Simulation summary

HSE06 hybrid DFT run on SrGaScS₄ [P4/nbm, no. 125], on the lattice of SrGaAlS4 finished: calculated minimum direct energy gap = 3.951 eV